Computed values

According to optB88-vdW, AgIn3Sb2Te2 in P-4m2 has a lowest optical phonon at the zone centre (negative if imaginary) of 17.54 cm⁻¹. According to DFT-PBEsol, ScAlO3 in R32 has a lowest optical phonon at the zone centre (negative if imaginary) of 206.6 cm⁻¹, a mean electronic relative permittivity of 4.144, a mean lattice thermal conductivity at 300 K of 10.13 W/(m K), a lattice thermal conductivity across the c axis at 300 K of 10.54 W/(m K), a lattice thermal conductivity along the c axis at 300 K of 9.302 W/(m K) and a mean lattice thermal conductivity at 300 K with a single isotope of each element of 10.13 W/(m K).